{"compound": "O adatom on Co/Si-terminated CoSi(100) with 3.4 CO per nm² preadsorbed", "system": "slab cell with a surface area of 1.17 nm²", "method": "rev-vdW-DF2", "remark": "this method missed its lab check on clean surfaces", "ΔEf [H2O(g)/H2(g) reference] [eV]": -0.46, "E_ads − E_ads(clean surface), positive if weaker [eV]": -0.02}